Relaxed structures from a DFT study of Al(CH3)3 adsorbed on Al-terminated RuAl(100) precovered with 1.9 dmbd per nm²

They can include metastable forms and reference structures, such as a clean host or a free molecule. Learned potentials proposed many of the starting structures, and made any amorphous part.

A slab (Al73C21H39Ru54), relaxed in rev-vdW-DF2 with the first 72 atoms held:
187
Lattice="12.6974 0 0 0 12.6974 0 0 0 32.5" pbc="T T F"
Al 0 0 6
Al 4.233 0 6
Al 8.465 0 6
Al 2.116 2.116 6
Al 6.349 2.116 6
Al 10.581 2.116 6
Al 0 4.233 6
Al 4.233 4.233 6
Al 8.465 4.233 6
Al 2.116 6.349 6
Al 6.349 6.349 6
Al 10.581 6.349 6
Al 0 8.465 6
Al 4.233 8.465 6
Al 8.465 8.465 6
Al 2.116 10.581 6
Al 6.349 10.581 6
Al 10.581 10.581 6
Ru 2.116 0 7.496
Ru 6.349 0 7.496
Ru 10.581 0 7.496
Ru 0 2.116 7.496
Ru 4.233 2.116 7.496
Ru 8.465 2.116 7.496
Ru 2.116 4.233 7.496
Ru 6.349 4.233 7.496
Ru 10.581 4.233 7.496
Ru 0 6.349 7.496
Ru 4.233 6.349 7.496
Ru 8.465 6.349 7.496
Ru 2.116 8.465 7.496
Ru 6.349 8.465 7.496
Ru 10.581 8.465 7.496
Ru 0 10.581 7.496
Ru 4.233 10.581 7.496
Ru 8.465 10.581 7.496
Al 0 0 8.993
Al 4.233 0 8.993
Al 8.465 0 8.993
Al 2.116 2.116 8.993
Al 6.349 2.116 8.993
Al 10.581 2.116 8.993
Al 0 4.233 8.993
Al 4.233 4.233 8.993
Al 8.465 4.233 8.993
Al 2.116 6.349 8.993
Al 6.349 6.349 8.993
Al 10.581 6.349 8.993
Al 0 8.465 8.993
Al 4.233 8.465 8.993
Al 8.465 8.465 8.993
Al 2.116 10.581 8.993
Al 6.349 10.581 8.993
Al 10.581 10.581 8.993
Ru 2.116 0 10.489
Ru 6.349 0 10.489
Ru 10.581 0 10.489
Ru 0 2.116 10.489
Ru 4.233 2.116 10.489
Ru 8.465 2.116 10.489
Ru 2.116 4.233 10.489
Ru 6.349 4.233 10.489
Ru 10.581 4.233 10.489
Ru 0 6.349 10.489
Ru 4.233 6.349 10.489
Ru 8.465 6.349 10.489
Ru 2.116 8.465 10.489
Ru 6.349 8.465 10.489
Ru 10.581 8.465 10.489
Ru 0 10.581 10.489
Ru 4.233 10.581 10.489
Ru 8.465 10.581 10.489
Al 4.228 4.223 11.944
Al 0.013 0.003 11.969
Al 8.471 0 11.977
Al 2.099 2.13 11.97
Al 6.35 2.114 11.953
Al 10.585 2.118 11.974
Al 8.475 4.242 11.957
Al 12.692 4.23 11.968
Al 2.103 6.339 11.972
Al 6.354 6.354 11.965
Al 10.577 6.354 11.988
Al 4.234 8.478 11.964
Al 8.468 8.459 11.967
Al 12.689 8.472 11.971
Al 2.105 10.569 11.957
Al 6.348 10.579 11.963
Al 10.58 10.583 11.972
Al 4.254 12.682 11.972
Ru 2.14 0.008 13.459
Ru 10.634 0.009 13.515
Ru 4.218 2.084 13.492
Ru 8.484 2.106 13.491
Ru 12.672 2.083 13.541
Ru 2.109 4.238 13.524
Ru 10.579 4.201 13.542
Ru 6.352 4.267 13.498
Ru 4.224 6.354 13.469
Ru 2.128 8.431 13.502
Ru 6.329 8.433 13.522
Ru 4.232 10.58 13.537
Ru 8.489 10.599 13.501
Ru 6.343 12.696 13.546
Ru 0.023 6.351 13.555
Ru 8.424 6.352 13.565
Ru 10.579 8.51 13.558
Ru 12.647 10.632 13.551
Al 6.351 2.139 14.714
Al 4.232 4.216 14.696
Al 2.094 10.573 14.701
Al 6.367 10.561 14.738
Al 0.003 4.203 14.768
Al 8.456 4.211 14.763
Al 10.576 6.352 14.754
Al 0.018 8.499 14.762
Al 8.444 8.491 14.764
Al 8.496 0.011 14.852
Al 2.117 2.099 14.861
Al 4.219 8.441 14.875
Al 0.123 0.032 15.036
Al 10.551 2.05 15.025
Al 2.17 6.34 15.004
Al 6.253 6.352 15.029
Al 4.208 12.693 14.989
Al 10.547 10.68 15.052
C 3.853 0.149 17.03
C 0.817 0.214 16.997
C 10.225 1.637 17.038
C 5.676 6.426 17.027
C 2.593 6.471 17.016
C 10.285 11.229 17.045
C 9.043 0.767 17.244
C 1.679 1.42 17.229
H 12.669 2.756 17.23
H 5.143 5.477 17.211
H 1.376 11.975 17.176
C 9.074 12.071 17.246
C 3.069 1.361 17.304
H 7.784 2.524 17.306
H 4.87 2.554 17.286
H 3.093 5.524 17.276
C 3.446 7.645 17.312
C 4.837 7.622 17.315
H 1.704 8.927 17.349
H 7.919 10.272 17.3
H 11.211 11.745 17.33
H 3.319 11.919 17.29
H 6.857 1.008 17.441
H 11.141 1.157 17.4
H 6.648 8.753 17.455
H 6.902 11.723 17.459
H 4.814 0.169 17.567
H 10.095 2.592 17.573
H 3.411 3.507 17.647
H 1.648 6.526 17.583
H 5.205 9.776 17.646
H 0 0.229 17.736
C 7.803 1.499 17.711
H 1.479 3.566 17.716
H 6.58 6.436 17.661
H 3.21 9.798 17.73
H 10.205 10.31 17.651
C 7.877 11.286 17.721
C 3.889 2.53 17.788
C 0.924 2.62 17.768
C 2.687 8.839 17.842
C 5.628 8.783 17.863
H 7.821 1.591 18.813
H 0.66 2.443 18.827
H 7.906 11.178 18.822
H 4.088 2.415 18.87
H 2.488 8.697 18.921
H 5.717 8.699 18.963
H 4.19 5.993 19.668
H 2.738 6.314 20.611
C 3.761 5.909 20.684
H 3.686 4.836 20.917
H 5.819 9.244 21.438
H 4.047 9.303 21.402
Al 4.9 6.895 21.945
C 4.907 8.866 21.935
H 6.342 4.923 22.825
H 4.923 9.283 22.955
C 6.08 5.93 23.187
H 7.017 6.473 23.392
H 5.581 5.794 24.163

A slab (Al73C21H39Ru54), relaxed in rev-vdW-DF2 with the first 72 atoms held:
187
Lattice="12.6974 0 0 0 12.6974 0 0 0 32.5" pbc="T T F"
Al 0 0 6
Al 4.233 0 6
Al 8.465 0 6
Al 2.116 2.116 6
Al 6.349 2.116 6
Al 10.581 2.116 6
Al 0 4.233 6
Al 4.233 4.233 6
Al 8.465 4.233 6
Al 2.116 6.349 6
Al 6.349 6.349 6
Al 10.581 6.349 6
Al 0 8.465 6
Al 4.233 8.465 6
Al 8.465 8.465 6
Al 2.116 10.581 6
Al 6.349 10.581 6
Al 10.581 10.581 6
Ru 2.116 0 7.496
Ru 6.349 0 7.496
Ru 10.581 0 7.496
Ru 0 2.116 7.496
Ru 4.233 2.116 7.496
Ru 8.465 2.116 7.496
Ru 2.116 4.233 7.496
Ru 6.349 4.233 7.496
Ru 10.581 4.233 7.496
Ru 0 6.349 7.496
Ru 4.233 6.349 7.496
Ru 8.465 6.349 7.496
Ru 2.116 8.465 7.496
Ru 6.349 8.465 7.496
Ru 10.581 8.465 7.496
Ru 0 10.581 7.496
Ru 4.233 10.581 7.496
Ru 8.465 10.581 7.496
Al 0 0 8.993
Al 4.233 0 8.993
Al 8.465 0 8.993
Al 2.116 2.116 8.993
Al 6.349 2.116 8.993
Al 10.581 2.116 8.993
Al 0 4.233 8.993
Al 4.233 4.233 8.993
Al 8.465 4.233 8.993
Al 2.116 6.349 8.993
Al 6.349 6.349 8.993
Al 10.581 6.349 8.993
Al 0 8.465 8.993
Al 4.233 8.465 8.993
Al 8.465 8.465 8.993
Al 2.116 10.581 8.993
Al 6.349 10.581 8.993
Al 10.581 10.581 8.993
Ru 2.116 0 10.489
Ru 6.349 0 10.489
Ru 10.581 0 10.489
Ru 0 2.116 10.489
Ru 4.233 2.116 10.489
Ru 8.465 2.116 10.489
Ru 2.116 4.233 10.489
Ru 6.349 4.233 10.489
Ru 10.581 4.233 10.489
Ru 0 6.349 10.489
Ru 4.233 6.349 10.489
Ru 8.465 6.349 10.489
Ru 2.116 8.465 10.489
Ru 6.349 8.465 10.489
Ru 10.581 8.465 10.489
Ru 0 10.581 10.489
Ru 4.233 10.581 10.489
Ru 8.465 10.581 10.489
Al 4.228 4.223 11.944
Al 0.013 0.003 11.969
Al 8.472 -0.001 11.978
Al 2.099 2.13 11.97
Al 6.35 2.113 11.953
Al 10.585 2.117 11.974
Al 8.475 4.242 11.957
Al 12.691 4.23 11.968
Al 2.103 6.339 11.971
Al 6.354 6.354 11.966
Al 10.578 6.354 11.988
Al 4.234 8.478 11.964
Al 8.468 8.459 11.967
Al 12.689 8.472 11.971
Al 2.106 10.568 11.958
Al 6.349 10.579 11.964
Al 10.58 10.583 11.973
Al 4.254 12.682 11.972
Ru 2.141 0.007 13.459
Ru 10.636 0.009 13.516
Ru 4.219 2.084 13.492
Ru 8.485 2.107 13.491
Ru 12.673 2.083 13.54
Ru 2.109 4.239 13.524
Ru 10.579 4.201 13.542
Ru 6.352 4.266 13.5
Ru 4.223 6.355 13.468
Ru 2.128 8.43 13.502
Ru 6.328 8.432 13.522
Ru 4.233 10.58 13.538
Ru 8.49 10.599 13.504
Ru 6.344 12.695 13.547
Ru 0.024 6.351 13.555
Ru 8.423 6.351 13.566
Ru 10.579 8.51 13.559
Ru 12.648 10.632 13.552
Al 6.351 2.138 14.714
Al 4.231 4.217 14.696
Al 2.095 10.572 14.702
Al 6.367 10.559 14.741
Al 0.002 4.203 14.767
Al 8.456 4.211 14.764
Al 10.576 6.352 14.755
Al 0.019 8.5 14.763
Al 8.444 8.49 14.766
Al 8.498 0.012 14.853
Al 2.118 2.099 14.86
Al 4.218 8.441 14.88
Al 0.125 0.033 15.037
Al 10.553 2.051 15.025
Al 2.171 6.339 15.006
Al 6.25 6.351 15.03
Al 4.209 12.693 14.99
Al 10.548 10.681 15.053
C 0.823 0.219 16.998
C 3.858 0.159 17.03
C 10.23 1.638 17.038
C 5.672 6.436 17.024
C 2.589 6.481 17.021
C 10.287 11.228 17.049
C 9.047 0.77 17.243
C 1.681 1.428 17.225
H 12.664 2.753 17.232
H 5.137 5.49 17.216
H 1.386 11.983 17.177
C 9.078 12.074 17.25
C 3.072 1.371 17.298
H 7.789 2.527 17.315
H 4.877 2.559 17.288
H 3.086 5.536 17.292
C 4.834 7.635 17.304
C 3.443 7.657 17.308
H 1.702 8.94 17.341
H 11.215 11.741 17.332
H 3.328 11.93 17.301
H 6.863 1.008 17.434
H 11.146 1.158 17.397
H 7.945 10.262 17.377
H 6.906 11.706 17.405
H 6.647 8.761 17.456
H 4.821 0.187 17.564
H 10.101 2.594 17.573
H 3.414 3.522 17.61
H 1.64 6.547 17.579
H 5.206 9.789 17.628
H 10.204 10.306 17.65
H 0.009 0.234 17.741
C 7.807 1.498 17.711
H 1.473 3.58 17.688
H 6.573 6.45 17.661
H 3.211 9.811 17.713
C 7.876 11.299 17.73
C 3.887 2.545 17.775
C 0.926 2.63 17.76
C 2.686 8.855 17.833
C 5.624 8.797 17.854
H 7.819 1.582 18.814
H 0.678 2.467 18.825
H 7.861 11.267 18.835
H 4.068 2.448 18.862
H 2.488 8.72 18.912
H 5.702 8.714 18.954
H 11.498 9.869 19.83
H 10.666 8.358 20.218
C 11.25 9.182 20.66
H 12.205 8.772 21.023
H 7.89 9.966 20.972
C 8.283 10.166 21.982
Al 10.25 10.162 22.04
H 7.845 11.112 22.338
H 7.881 9.373 22.636
H 11.231 12.246 23.15
C 11.189 11.179 23.433
H 12.228 10.851 23.585
H 10.673 11.141 24.405
